Simulation summary

TPSS predicts that MnTa₂W [Pmma] has a density of states within about 0.4 eV of the Fermi energy of 0.559 states/eV per atom. hybrid DFT (HSE06) gives a Co substitutional on Ru in Ga₄Ir₂RuSr [R3̄m] (substitution level 1/4) a density of states within about 0.4 eV of the Fermi energy of 0.250 states/eV per atom. hybrid DFT (HSE06) gives a Mg substitutional on Pb in Pb₃Th₅ [P6₃/mcm] (substitution level 1/12) a density of states within about 0.4 eV of the Fermi energy of 0.615 states/eV per atom. hybrid DFT (HSE06) gives Al substituting for Cr in rock-salt CrN [Fm-3m] (6.25% Al) (remark: not the ground state) a density of states within about 0.4 eV of the Fermi energy of 0.029 states/eV per atom, a spin polarization P close to the Fermi level of 83.85 %, a total spin moment per cell of 45 μB and a largest atomic spin magnetic moment of 2.683 μB. rev-vdW-DF2 predicts that a Bi substitutional on Se (site 5 of 7) in ordered HfTaSe₃.₅Te₀.₅ [Pm] (substitution level 1/14) has a density of states within about 0.4 eV of the Fermi energy of 0.448 states/eV per atom. hybrid DFT (HSE06) predicts that GaMg₅Sn [P4/mmm] (remark: doubtful) has a density of states within about 0.4 eV of the Fermi energy of 0.229 states/eV per atom. TM gives Au₂FePd₅ [I4/mmm] a density of states within about 0.4 eV of the Fermi energy of 1.044 states/eV per atom and a largest atomic spin magnetic moment of 3.387 μB. r2SCAN+D3(BJ) gives ZrAuGaSn [Pmmm] a density of states within about 0.4 eV of the Fermi energy of 0.409 states/eV per atom.